Simulation summary

Crystal; Case; Method; Remark; O 1s binding energy shift without final-state effects, relative to the O average in the defect-free film [eV]; ΔEB(O 1s, initial state) with respect to the same site in the defect-free cell [eV]
amorphous InGaZnO4 cooled from the melt at 3 K/ps; "O atom (bonded to 2 Ga and 1 Zn; 3.16 Å from the defect) at interstitial H (charge +1; as a hydroxyl; nearest metals Ga at 2.3 Å, Ga at 2.6 Å, In at 2.8 Å, In at 3.1 Å and In at 3.1 Å)"; DFT-r2SCAN; "not checked against measurements; a learned potential made the glass; without the cell's charged background, about 0.2 eV higher per unit of positive charge; with the core hole its sign may differ"; -0.15; -0.01